DFT results

Task: estimate the PBEsol result for KNiGa4As2 [R-3m].
Answer: D_calc 5.41 g/cm³, energy relative to competing phases 19 meV/atom and total DOS at the Fermi energy 0.12 per eV per atom